A Ti-on-B substitution in cubic BAs (charge state -1, 2 unpaired electrons, off-site Ti resembling a vacancy-interstitial pair, free-carrier scattering neglected) was studied in r2SCAN + T-matrix and Boltzmann transport (remark: this method missed its lab check on dopants that give free carriers; leaves out scattering by the defect's spin or reorientation), where its threshold defect concentration (lowering the lattice thermal conductivity at 300 K by 10%) equals 1.9e+17 cm⁻³ and its threshold defect concentration (lowering the lattice thermal conductivity at 300 K by 50%) equals 2e+18 cm⁻³.
A Mg-on-C substitution in zincblende SiC (neutral, Mg relaxed off-center, resembling a vacancy-interstitial pair) was studied in PBEsol (partly with r2SCAN force constants) + T-matrix and Boltzmann transport (remark: the same calculation in r2SCAN missed its lab check; may not be converged in the phonon mesh; from a small supercell, whose images affect the defect strongly), where its threshold defect concentration (lowering the lattice thermal conductivity at 300 K by 10%) equals 1.4e+18 cm⁻³ and its threshold defect concentration (lowering the lattice thermal conductivity at 300 K by 50%) equals 2.7e+19 cm⁻³.
Within PBEsol (partly with r2SCAN force constants) + T-matrix and Boltzmann transport, a Cl-on-P substitution in 3C-GaP (neutral charge state, relaxed off-site Cl configuration) (remark: the same calculation in r2SCAN missed its lab check; rough, as an atom is too loosely held to be harmonic) is found to have a threshold defect concentration (lowering the lattice thermal conductivity at 300 K by 10%) of 6e+17 cm⁻³ and a threshold defect concentration (lowering the lattice thermal conductivity at 300 K by 50%) of 1.3e+19 cm⁻³.
A N-on-O substitution in c-In2O3 (-1 charge state, excluding phonon scattering by free carriers) was studied in HSE06 (partly with r2SCAN force constants) + T-matrix and Boltzmann transport (remark: the same calculation in r2SCAN missed its lab check on dopants that give free carriers; the defect's scattering is probably a little low), where its threshold defect concentration (lowering the lattice thermal conductivity at 300 K by 10%) equals 7.7e+20 cm⁻³.